Computed values

r2SCAN meta-GGA run on amorphous Ga-Zn oxide (Ga:Zn = 1:2), Ga atom (bonded to 4 O; 3.66 Å from the defect) at interstitial H (charge -1; as H on metal; nearest metals Zn at 1.7 Å, Zn at 1.7 Å, Zn at 2.6 Å, Ga at 2.6 Å and Zn at 3.4 Å) (remark: not checked against measurements; a learned potential made the glass; usually not the lowest form at this charge; without the cell's charged background, about 0.2 eV higher per unit of positive charge; with the core hole its sign may differ) finished: Ga 1s BE shift (initial state only) vs. mean Ga BE of the defect-free film = -0.25 eV, ΔE_B(Ga 1s, initial state) with respect to the same site in the defect-free cell = 0.01 eV
r2SCAN (VASP) run on SiC [F-43m], Zr_Si at the (111) intrinsic stacking fault, charge 0 finished: net atomic charge of Zr from Bader analysis, site nearest the fault plane = 2.0 e, distance from Zr on the site closest to the fault plane to its nearest C neighbor = 2.112 Å, Zr off-site displacement (site nearest the fault plane) = 0.08 Å, Bader charge of Zr far from the fault = 2.0 e, d_min(Zr–C) far from the fault = 2.106 Å, off-center displacement of Zr far from the fault = 0.01 Å
r2SCAN+rVV10 run on dimer-reconstructed Si(100)-(2×1) surface with each dimer atom capped by one H, etch step (*Ge)2(*SiH)SiH + F2(g) → (*Ge)(*SiH)SiHF + *GeF (F2 breaking the Si-Ge back bond; Ge in place of two of the site's Si neighbours), 1.18 nm² cell finished: Si-F distance of the newly formed bond in the product = 1.60 Å, Ge-F distance of the newly formed bond in the product = 1.80 Å
r2SCAN meta-GGA run on amorphous multicomponent oxide with In, Ga and Zn cations in a mole ratio of 2:1:1, O atom (bonded to 3 In; 3.73 Å from the defect) at interstitial H (charge -1; as a hydroxyl; nearest metals Zn at 2.1 Å, Zn at 2.3 Å, Ga at 2.3 Å, In at 2.7 Å and In at 3.0 Å) (remark: such values missed their lab check; a learned potential made the glass; it may ionize in a larger cell; metals trap two of the electrons, and in HSE06 such forms are almost never as stable as charge +1) finished: electric quadrupole coupling constant C_Q of the O-17 nucleus = 4.13 MHz, asymmetry parameter η of the electric field gradient tensor = 0.18
r2SCAN meta-GGA run on wurtzite-type AlN with lanthanum substituted on 16.7% of the cation sites, (0001) film at 0% biaxial strain, one quasi-random Al40La8N48 cell, single domain (remark: not checked against measurements) finished: e33 = 1.11 C/m2, e31 = -0.57 C/m2, e15 = -0.54 C/m2, effective piezoelectric stress coefficient e31,f of a clamped film = -0.94 C/m2
transition-state theory on RPBE//r2SCAN+rVV10 run on Si0.5Ge0.5(100)-(2×1):H surface (one H per dimer atom), reaction Si-H* + WF6 → Si-WF5* + HF (ligand exchange on a hydrogen-ended surface), 1.22 nm² cell (remark: not checked against measurements; a higher saddle may lie on the way; one random arrangement of the alloy) finished: log₁₀ of the rate of crossing the barrier from the gas, per free site, in s⁻¹, at p = 1 Torr and T = 100 °C = -28.4, log₁₀ of the rate of crossing the barrier from the gas, per free site, in s⁻¹, at p = 1 Torr and T = 200 °C = -22.0, log₁₀ of the rate of crossing the barrier from the gas, per free site, in s⁻¹, at p = 1 Torr and T = 300 °C = -17.9, log₁₀ of the rate of crossing the barrier from the gas, per free site, in s⁻¹, at p = 1 Torr and T = 400 °C = -14.9
RPBE//rev-vdW-DF2 run on Ti(NH3)I4/TiN(100) with mixed N/Ti termination (remark: the same calculation in rev-vdW-DF2 missed its lab check) finished: formation energy relative to Ti(s), HI(g), NH3(g) and H2(g) = -6.55 eV
r2SCAN+rVV10 run on isolated slab with 5 metal-atom layers built from bulk Fm-3m HfO2 in the (111) orientation, with 4 H2O taken up on each face per 44 Å² cell (remark: not checked against measurements; the film left that phase as it relaxed, and what it became depends on the search; some molecules are loosely bound and turn easily; sensitive to the arrangement of H) finished: percentage change from bulk in the separation of cation layers 1 and 2 (labelled from the surface whose vacuum level is higher) = 6.9 %, percentage change from bulk in the separation of cation layers 2 and 3 (labelled from the surface whose vacuum level is higher) = 7.4 %, percentage change from bulk in the separation of cation layers 3 and 4 (labelled from the surface whose vacuum level is higher) = 7.5 %, percentage change from bulk in the separation of cation layers 4 and 5 (labelled from the surface whose vacuum level is higher) = 6.9 %
RPBE + a wind-force scattering model run on Ir [Fm-3m], exchange of a solute Si atom with a neighboring Ir vacancy, 2.72 Å jump with fractional vector 0, 0.5, 0.5 (remark: the same calculation in r2SCAN missed its lab check; its sign is often wrong in transition metals) finished: electron-wind parameter K = ρZ_wind for I ∥ jump vector, counted negative when the wind drives the atom along the electron flow = 53 μΩ·cm
ωB97M-V without VV10//ωB97X-D3(BJ) run on gaseous TiFCl2, name: dichlorofluorotitanium finished: μ = 0.27 D
r2SCAN meta-GGA run on a-InGaZnO4, O atom (neighbours Ga at 1.85 Å (which has 5 O), Zn at 2.02 Å (4 O), In at 2.09 Å (4 O); 3.32 Å from the defect) at an O vacancy holding two H (charge 0; as two H on metals; the missing O was bonded to 2 In and 1 Ga; nearest metals In at 2.0 Å, Ga at 2.0 Å, In at 2.9 Å, Ga at 3.6 Å and Ga at 3.9 Å) (remark: such values missed their lab check; a learned potential made the glass; includes a lasting rearrangement of the glass) finished: electric quadrupole coupling constant C_Q of the O-17 nucleus = 5.15 MHz, asymmetry parameter η of the electric field gradient tensor = 0.54
r2SCAN on r2SCAN+rVV10 geometries run on 0.5 ML O(3-fold hollow)/Mo(110)-(2×1), Al atom (in CH3AlCl; bonded to C and Cl, and to 2 O of the surface) of reacted AlMe2Cl (split into CH3AlCl (on Mo and O) and CH3 (on Mo)), coverage 0.89 per nm² (remark: other products may be lower) finished: ground-state QTAIM charge of Al = 2.37 e, Bader charge of Al with the core hole (hole charge included) = 2.60 e, extra electrons in the adsorbate's Bader volumes with the core hole relative to the ground state (overestimate of charge transfer) = 0.49
HSE06 (partly with r2SCAN force constants) + T-matrix and Boltzmann transport run on alpha-Ga2O3 [R-3c], Ge on Ga's site, charge +1, no free-carrier scattering, 1e20 defects/cm³ (remark: the same calculation in r2SCAN missed its lab check on dopants that give free carriers; the defect's scattering is probably a little low) finished: average phonon-defect scattering rate at 1.5 THz due to force-constant changes only = 0.093 ns⁻¹, average phonon-defect scattering rate at 2 THz due to force-constant changes only = 0.46 ns⁻¹, average phonon-defect scattering rate at 3 THz due to force-constant changes only = 5.4 ns⁻¹, average phonon-defect scattering rate at 4 THz due to force-constant changes only = 23 ns⁻¹, average phonon-defect scattering rate at 6 THz due to force-constant changes only = 15 ns⁻¹, average phonon-defect scattering rate at 8 THz due to force-constant changes only = 41 ns⁻¹
r2SCAN-D4//ωB97X-D3(BJ) run on TaCl4 + SiCl3 dissociation channel of the isolated Ta(SiCl3)Cl4 molecule (remark: not checked against measurements) finished: BDE(0 K) = 1.86 eV
r2SCAN meta-GGA run on orthorhombic antipolar HfO2 (space group No. 61, Pbca) containing magnesium on 3.12% of its cation sites and charge-balancing oxygen vacancies on 1.56% of its O sites, stress-free, one quasi-random Hf31MgO63 cell (remark: not checked against measurements) finished: shortest axis of the pseudocubic unit cell = 5.004 Å, middle pseudocubic lattice parameter = 5.074 Å, longest pseudocubic lattice constant = 5.222 Å
DFT (PBEsol) run on polar orthorhombic (Pca21) HfO2 with Al on 12.5% of the cation sites and compensating vacancies on 3.12% of the O sites, with the dopants filling adjacent cation planes in turn, normal to the polar phase's b axis, stress-free, Hf28Al4O62 cell, uniform polarization reversal with oxygen crossing the cation planes, through Pbcm (remark: the same calculation in r2SCAN+rVV10 missed its lab check; real films switch at far lower fields) finished: intrinsic coercive field from max. dE/dP along the path, forward switching = 17.8 MV/cm, intrinsic coercive field from max. dE/dP along the path, backward switching = 27.8 MV/cm
r2SCAN+rVV10 run on SiH2Cl2/wz-ZnO(10-10), hydroxylated (terminal OH: 3.0 nm⁻², bridging OH: 3.0 nm⁻², H2O: 3.0 nm⁻²), coverage 0.75 per nm², intact (remark: at best metastable, as a reacted form is lower in r2SCAN+rVV10) finished: d_min(Si_ads-O_surf) = 1.69 Å, shortest hydrogen bond donated by surface O-H groups, H···Cl distance = 2.22 Å, largest change in silicon-chlorine bond length on adsorption = 0.274 Å, largest change in silicon-hydrogen bond length on adsorption = -0.008 Å
r2SCAN meta-GGA run on amorphous oxide of In and Ga in the atomic ratio 1:2, metal with a share of the trapped electrons at interstitial H (charge -1; with two electrons trapped on metals) (remark: such values missed their lab check, which had only other elements; a learned potential made the glass; some sites may ionize in a larger cell; most sites include a lasting rearrangement of the glass; most sites are probably less stable than at charge +1) finished: mean absolute nuclear quadrupole coupling constant C_Q of indium-115 across 12 sites where that atom is indium = 276 MHz, magnitude of the ¹¹⁵In NQCC C_Q, lowest of 12 In-occupied sites = 149 MHz, max. absolute ¹¹⁵In QCC (C_Q, 12 In sites) = 424 MHz, standard deviation (1σ) of the magnitude of the ¹¹⁵In quadrupolar coupling constant C_Q over 12 In sites = 72 MHz, site-averaged magnitude of C_Q for ¹¹⁵In coordinated to 3 O (3 sites) = 363 MHz, site-averaged magnitude of C_Q for ¹¹⁵In coordinated to 4 O (5 sites) = 277 MHz
DFT (PBEsol) run on diffusion of the pair of substitutional Cr and a vacancy on Al sites along the (01-12) twin boundary in corundum Al2O3, charge -3 (remark: not checked against measurements; no finite-size charge correction) finished: E_m along [2-1-10] = 1.52 eV, E_m along [01-1-1] = 2.16 eV, migration barrier along the easiest direction, referenced to bulk = -1.39 eV
HSE06 (relaxed in HSE06) run on peroxo species hosting self-trapped holes (charge state +2) in amorphous In-Ga-Zn-O (cation composition 5:1:6), on atoms within a few Å of an O site at the top of the valence band, originally bonded to Zn at 1.96 Å, Zn at 1.98 Å, Zn at 2.00 Å, In at 2.15 Å (remark: a learned potential made the glass; not checked against measurements, and a related check on crystals missed; one site in one model; includes a lasting rearrangement of the glass; a lower form of another sort isn't counted) finished: effective correlation energy U = -1.02 eV
HSE06 ΔSCF on r2SCAN+rVV10 geometries run on clean (0001) surface of β-Si3N4, Cl atom (bonded to Si) of intact adsorbed SiCl4, coverage 0.67 per nm² (remark: not checked against measurements; the surface is metastable, as it has a lower form; at best metastable, as a reacted form is lower; less sure, as electrons probably drifted into a level that the hole pulls down) finished: chemical shift ΔE_b of the chlorine 2p3/2 binding energy relative to chlorine bonded to silicon in SiCl4 vapour = -0.80 eV
r2SCAN meta-GGA run on Cu [Fm-3m], brittle cleavage along a (100) sheet of Sn solutes occupying Cu lattice sites, 3.92 Sn per nm² or 1 per 4 primitive cells of the plane, neutral cell, cut between atomic planes 1.79 Å apart, with Sn on the relaxed surface after cleaving finished: electron work function (of the face with Sn) = 4.50 eV
ωB97M-V//PBE0-D3(BJ) run on gas-phase reaction [AlCl2(NEt2)]2 → 2 AlCl2(NEt2) (remark: not checked against measurements) finished: Δ_dissH(298 K) = 282.9 kJ mol⁻¹, Δ_rG (298 K, 1 bar) = 211 kJ mol⁻¹, Δ_rG (500 K, 1 bar) = 165 kJ mol⁻¹, Δ_rG (700 K, 1 bar) = 121 kJ mol⁻¹
HISS run on oxygen atom at a regular site near the amorphous HfO2/amorphous InGaZnO4 interface, 0.9 Å into the amorphous InGaZnO4 from interface 2, total charge +1, reaction: O-H → H on another O, sought towards the channel's middle (remark: one path at one site in one model; not checked against measurements) finished: forward energy barrier = 1.06 eV, reverse barrier = 0.90 eV, energy change of the reaction (products minus reactants) = 0.16 eV